ωB97M-V//ωB97X-D3(BJ) gives the reactant complex of the gas-phase ligand exchange SiH(CH3)2(N(CH3)2) + Al(CH3)3 → Si(CH3)3(N(CH3)2) + AlH(CH3)2 (total electron spin 0) (remark: not checked against measurements) a relative enthalpy at 298 K (vs. separated reactants) of -100.6 kJ/mol. LAK on r²SCAN geometries gives a Zn atom (bonded to 4 O; 2.61 Å from the defect) at interstitial H (charge +1; as a hydroxyl; nearest metals Ga at 2.4 Å, In at 2.5 Å, Zn at 2.6 Å, Zn at 2.7 Å and In at 3.2 Å) in a-In–Ga–Zn–O with cation ratio In:Ga:Zn = 2:1:3 (remark: such values missed their lab check; a learned potential made the glass; includes a lasting rearrangement of the glass) a ⁶⁷Zn quadrupolar coupling constant C_Q of -16.9 MHz. RPBE ΔSCF on r²SCAN+rVV10 geometries predicts that a C atom (in C3H8N; bonded to 3 H and N) of reacted Hf(NEtMe)4 (split into C9H24HfN3 (on Mo and O) and C3H8N (on Mo)) on Mo(110) with one threefold-site O atom per two top-layer Mo atoms (2×1 periodicity) (θ = 0.55 nm⁻²) (remark: not checked against measurements; other products may be lower) has a core-level C 1s binding-energy shift (relative to C bonded to 3 H and N in gaseous Hf(NEtMe)4, a mean over 4 such atoms, after adding the adsorbate-free surface's work function) of -0.74 eV. r²SCAN predicts that a Zn atom (bonded to 4 O; to 5 O without the defect; 3.60 Å from the defect) at interstitial H (charge -1; as a hydroxyl; nearest metals Ga at 2.3 Å, Ga at 2.4 Å, In at 2.7 Å, In at 2.8 Å and In at 3.0 Å) in a-In–Ga–Zn–O with cation ratio In:Ga:Zn = 2:3:1 (remark: such values missed their lab check; a learned potential made the glass; metals trap two of the electrons, and in HSE06 such forms are almost never as stable as charge +1; includes a lasting rearrangement of the glass) has a ⁶⁷Zn quadrupolar coupling constant C_Q of 18.2 MHz and a η (EFG) of 0.07. ωB97M-V/SMD//B3LYP-D4 predicts that the aqueous cleavage, by acid hydrolysis with H3O⁺, of the Ti-O bond of TiF3-OSi(OH)3 in a cluster model of titanium silicate (microsolvated by 3 additional H2O, c(etchant) = 1 mol/L, bond hydrolysis) (remark: this method missed its lab check; includes the metal's uptake of water; the metal may hold too few waters; forms with a further bridge, which can be much lower, were left out) has a ΔEel(separated reactants → reactant complex) of -89.8 kJ/mol, an electronic energy change from isolated reactants to the transition state for titanium–oxygen bond cleavage of -36.2 kJ/mol and a relative electronic energy of the product complex (separated reactants set to zero) of -85.4 kJ/mol. PW6B95-D3(BJ)//ωB97X-D3(BJ) gives the reactant complex of the gas-phase ligand exchange TaF5 + In(CH3)3 → Ta(CH3)F4 + In(CH3)2F (singlet) (remark: not checked against measurements) a relative enthalpy at 298 K (vs. separated reactants) of -14.9 kJ/mol. r²SCAN+rVV10//rev-vdW-DF2 predicts that MoI4 adsorbed on Si-terminated Mo3Si(110) precovered with 7.4 CH3 per nm² (1.35 nm² cell) (remark: the same calculation in rev-vdW-DF2 missed its lab check on clean surfaces; the layer has a lower arrangement that the search missed) has an adsorption energy ΔE_ads (exothermic negative) of -0.60 eV. HISS predicts that a vacancy on the Si site near the interface of HfO2/SiO2 on Si0.75Ge0.25(001) pseudomorphic to Si (3.1 Å into the Si0.75Ge0.25 from interface 4, the lower (001) face of Si0.75Ge0.25 against SiO2, at a site bonded to 2 Ge + 2 Si, Fermi level at the VBM of Si0.75Ge0.25, against Si) (remark: one site in one model; a nearby site is lower; a lower state of another sort isn't counted; not checked against measurements) has a formation energy for a defect charge of 0 of 4.22 eV. rev-vdW-DF2//r²SCAN+rVV10 predicts that the etch step *OH + *OH → *O + H2O(g) (H2O forming from OH and a neighbouring OH; once the site has reacted with 2 HBr) on bare hexagonal La2O3(0001) (1.20 nm² cell) (remark: not checked against measurements; the initial surface may have a lower form; the product is barely a minimum) has an energy change to the adsorbed products prior to desorption of 1.06 eV. RPBE//rev-vdW-DF2 gives CH3CH(CH2)CH3 elimination from surface Al(CH3CH(CH2)CH3)2 leaving Al(CH3CH(CH2)CH3)* and adsorbed CH3CH(CH2)CH3 on Al-terminated Ni2Al3(10-11) (remark: the saddle has no imaginary mode on a rigid slab; the top lies below the separated reactants or products) a reaction barrier measured from the adsorbed reactant of -0.02 eV. one-shot HSE06 on r²SCAN+rVV10 orbitals and geometries predicts that a free-standing TiO2(001) thin film (rutile, P42/mnm, 10 cation layers) (2×2 cell of area 84 Å², 3 O added to each side in a peroxo configuration) (remark: not checked against measurements; one-shot gaps come out too wide in this compound; the k-mesh can miss a band edge) has an E_vac − E_CBM averaged over both faces of 3.83 eV and a calculated bandgap energy (counting any surface states) of 3.84 eV. r²SCAN predicts that an O atom (neighbours Ga at 1.89 Å (which has 4 O), Zn at 2.08 Å (4 O), In at 2.15 Å (5 O), In at 2.18 Å (6 O); 2.64 Å from the defect) at an O vacancy holding one H (charge +1; as H on metal; the missing O was bonded to 2 In and 2 Zn; nearest metals Zn at 1.7 Å, Zn at 1.8 Å, In at 2.5 Å, In at 2.7 Å and Zn at 3.6 Å) in amorphous In-Ga-Zn oxide (In:Ga:Zn = 3:1:1) (remark: such values missed their lab check; a learned potential made the glass) has a ¹⁷O C_Q of 3.43 MHz and a η (EFG) of 0.59.